Computed values

Q: What does MACE-MPA-0 (machine-learned potential) give for the (110) surface of FePt2Ni in Pmmm (6.5 Å film)?
A: The surface energy σ is 1.73 J m⁻².